Simulation summary

ZrTiSi, (001)-oriented film, slab thickness of about 7 Å, surface indexed in the ordered cell by DFT-PBEsol -> density of states N(E) averaged over approximately EF ± 0.2 eV 1.182 states/eV per atom
Cs3RhF6 (space group R-3), neutral missing Cs atom (site 1 of 2), periodic cell with 30 atoms by DFT-PBEsol -> computed widest DOS gap near the Fermi level EF 2.201 eV, computed energy gap between occupied and unoccupied states 0.000 eV
Na2BeGeSe4 (space group I-4), neutral Se on the Na site (site 2 of 2), periodic cell with 32 atoms by r²SCAN+rVV10 -> computed energy gap between occupied and unoccupied states 0.000 eV
MgAuF5 (space group P-1), neutral missing F atom (site 2 of 3), periodic cell with 28 atoms by DFT-PBEsol -> mean radial shift ⟨Δr⟩ of the defect's first neighbours (negative if inward) 0.138 Å, max. displacement of host atoms 0.266 Å
K2AuBr4 (space group P4/mmm) by PBEsol+D3(BJ) -> density of states N(E) averaged over approximately EF ± 0.4 eV 0.307 states/eV per atom
(100) MoRu6 surface (space group C2/m), 8.4 Å thick layer by WC -> density of states N(E) averaged over approximately EF ± 0.2 eV 1.128 states/eV per atom
TiMo8 (space group C2/m), (010) surface, 6.6 Å film by DFT (r2SCAN) -> average nearest-neighbor distance ⟨dNN⟩ 2.656 Å, z_max − z_min of the slab's atomic positions 4.505 Å, minimum atomic pair distance r_min 2.598 Å
Ti3Ir2Ge3 (space group P-62m), Ga substituting for Ge, 1 in 9 by MS-PBEl (remark: doubtful: it includes the strain energy of another functional's geometry) -> substitution energy E_sub 0.15 eV